Simulation summary

| crystal | symmetry | system | functional | remark | result | measured |
|---|---|---|---|---|---|---|
| cubic Fr2AgGaF6 | Fm-3m | +0.75% biaxial strain in the (111) plane | HSE06+BSE | - | lowest direct exciton binding energy 2.261 eV | - |
| trigonal Cs2NaTa3O9 | P-3m1 | - | MACE-MPA-0 (machine-learned potential) | without LO-TO splitting | highest-frequency Γ mode without LO–TO splitting 813 cm⁻¹ | - |
| cubic MnAl4 | Im-3m | - | r2SCAN | - | mass per unit volume 3.024 g cm⁻³; ⟨d_NN⟩ 2.440 Å; lattice parameter along the a axis 5.635 Å; Al-site bond length averaged over the 2 nearest neighbours 2.440 Å | MnAl4 (phase not stated): density 3.624 g/cm³ (X-ray) |
| TaW2MoCo2 | Fmm2 | - | rVV10 | - | average volume per atom 14.8 Å³/atom | - |
| GaAlBAs3 | P3m1 | - | WC | - | Voigt–Reuss–Hill shear modulus 48.88 GPa; polycrystalline Young's modulus (Hill) 122.6 GPa; elastic tensor component C11 144.7 GPa; elastic tensor component C12 46.18 GPa; elastic tensor component C13 43.91 GPa | - |
| cubic HgO2 | Pa-3 | - | LAK | - | density of states within about 0.4 eV of the Fermi energy 0.203 states/eV per atom | - |
| LiMg2Hf3Ir6 | Immm | - | r2SCAN | - | lowest optical phonon frequency at Γ (imaginary shown as negative) 77.95 cm⁻¹ | - |
| PdPtSi2 | Pmc21 | on the lattice of CoPtSi2 | r2SCAN+rVV10 | - | density of states within about 0.2 eV of the Fermi energy 0.238 states/eV per atom | - |